Cu4Ag3 (I4/mmm) by DFT (PBEsol) => DOS near EF (about ±0.2 eV) 0.297 states/eV per atom
Cu2Pd6Ge (C2/m) by r²SCAN+SOC => DOS near EF (about ±0.2 eV) 0.424 states/eV per atom
SnPd6Mg5 (P2/m), (001) facet, 13.2 Å thin film by HSE03 => DOS near EF (about ±0.2 eV) 0.334 states/eV per atom
Ag3IrY4 (P4/mmm), (110) facet, 4.9 Å thin film by HSE06 hybrid DFT => DOS near EF (about ±0.2 eV) 0.604 states/eV per atom